According to r²SCAN, vacancy-mediated migration of gallium in AlOs (space group Pm-3m, no. 221) (on Os's site, paired with a vacancy of Os) has a Bader charge of Ga (in the lowest state) of -0.44 e, a magnetic moment of Ga (in the lowest state) of 0 μB, a relaxation volume (in the lowest state) of 1.7 Å³, a shortest Ga-Al distance (in the lowest state) of 2.64 Å and a shortest Ga-Os distance (in the lowest state) of 2.81 Å.
At the r²SCAN level, gallium interstitial in amorphous Ru<sub>72</sub>B<sub>28</sub> (relaxed from the largest voids, mean over sites) (remark: a learned potential made the glass) shows a Bader charge of Ga (at rest) of 0.48 e, a Bader volume of Ga (at rest) of 11.0 Å³, a magnetic moment of Ga (at rest) of 0 μB and a distance from Ga to its nearest atom (at rest) of 2.35 Å.
At the r²SCAN level, an arsenic antisite on the gallium site paired with carbon substituting for arsenic in zinc-blende AsGa (charge +1, atom: Ga with 1 C at 2.12 Å and 3 As at 2.50 to 2.52 Å, 2.1 Å from the defect) shows a Bader charge of Ga (ground state) of 0.80 e and a change in the Bader charge of Ga (from the perfect crystal) of 0.13 e.
According to r²SCAN, gold substituting for gallium in beta-Ga<sub>2</sub>O<sub>3</sub> (space group C2/m, no. 12) (charge -2, on the Ga site with 6 O at 1.94 to 2.07 Å, atom: Ga with 6 O at 1.87 to 2.06 Å, 3.1 Å from the defect) has a Bader charge of Ga (ground state) of 2.01 e and a change in the Bader charge of Ga (from the perfect crystal) of 0.01 e.